First-principles data

| Compound | System | Theory | Remark | Thermodynamically stable charge state with EF at the 4H-SiC valence band maximum [e] | Stable defect charge in the n-type limit (EF = E_CBM) of 4H-SiC [e] |
|---|---|---|---|---|---|
| O vacancy with added F near the interface of nitrided SiO2 on the polar faces of 4H-SiC | 0.9 Å into the amorphous SiO2 from interface 1, the Si face, (0001), of 4H-SiC against nitrided SiO2 | DFT-r2SCAN | one site in one model; shallow levels aren't counted | 1 | -1 |